First-principles data

Calculations on Rh2 Sb1 Te3(010) in Pc with RPBE yield an adsorption energy of C by RPBE of 4.44 eV, an adsorption energy of CH3 by RPBE of 1.01 eV and an adsorption energy of C less that of CH3 by RPBE of 3.43 eV.

Calculations on Co1 Lu1 Si1(101) in Pnma with RPBE yield an adsorption energy of C by RPBE of 2.02 eV.